First-principles data

Within r2SCAN meta-GGA, SiC (F-43m) (in compression along [110], other stresses relaxed) (remark: past the first instability in r2SCAN) is found to have a Si-C bond length (most elongated or least shortened bond) under a compressive strain of 24% of 1.854 Å.